Task: estimate the MS-B86bl result for the neutral V_Mg defect (13-fold site) in orthorhombic Mg5Rh2Pt (space group Pbam) (32-atom cell, chemical potentials of the pure elements) (remark: doubtful: it includes the strain energy of another functional's geometry).
Answer: formation energy 2.38 eV

Q: What does PBEsol give for tetragonal Ti2TaNb3Mn6 (space group I4mm)?
A: The density of states within about 0.4 eV of the Fermi level is 0.690 states/eV per atom, the spin polarisation near the Fermi level is -6.81 % and the energy of mixing from TiNb2Mn3 and TiTa2Mn3 in the P4/mmm structure is 0.125 meV/atom.

Task: estimate the optB88-vdW result for the C_N defect (site 4 of 4) in monoclinic Mg2SnSiN4 (space group P21) (substitution level 1/16).
Answer: net spin moment of the cell 0.999 μB and largest spin moment on one atom 0.329 μB

Task: estimate the rVV10 result for Mn substituting for Sn in 4H-SnS2 (space group P63mc) (1 in 18).
Answer: substitution energy -0.24 eV

Q: What does HSE06 give for Zr substituting for Nb in NbVInC (space group P-3m1) (1 in 8)?
A: The density of states within about 0.4 eV of the Fermi level is 0.396 states/eV per atom.

Task: estimate the PET-MAD-S 1.6 (machine-learned potential) result for the (100) surface of RbLi2F3 (space group I4/mmm) (3.9 Å film).
Answer: surface energy 0.49 J/m2

Task: estimate the HISS result for a (1 0 0)-oriented surface of tetragonal Cs2NiCl5 (space group I4mm) (14.4 Å thick film).
Answer: electron affinity 5.85 eV

Task: estimate the r2SCAN+rVV10 result for the Ga_Cu defect in stannite Cu2HgSiTe4 (space group I-42m) (substitution level 1/8) (remark: doubtful).
Answer: substitution energy 1.29 eV